Computed values

Calculations on the reaction Si-H* + SiH(NMe2)3 → Si-NMe2* + SiH2(NMe2)2 (ligand's swap with surface hydrogen) on H-terminated Si(100)-(2×1) with one H per dimer atom (computational cell spanning 1.18 nm^2) with r2SCAN+rVV10 yield a length of the newly formed Si–N bond in the product of 1.73 Å.
With DD-PBE0 on r2SCAN+rVV10 geometries, we obtain for perovskite BaTiO3 with 1 Mg for Ti and 2 La for Ba in 8 formula units (lowest arrangement found, stress-free, space group Cm) (remark: not checked against measurements) a calculated energy band gap of 3.7 eV.